Calculated properties

GGA-PBEsol run on ε-dititanium nitride, (001) in-plane biaxial strain of +3.6%, no out-of-plane cell relaxation finished: resistivity from phonons at 300 K (in the basal plane) = 48.41 μΩ cm, resistivity from phonons at 300 K (along c) = 16.74 μΩ cm, electron-phonon coupling constant λ = 0.376, electrons' mean free path at 300 K = 4.809 nm